Benchmark for B2 BeTi

Lattice constant a: calculated: r2SCAN meta-GGA 2.927 Å; DFT (PBEsol) 2.905 Å | lab: 2.94 Å (B2, CsCl type, metastable phase, approximate stoichiometry)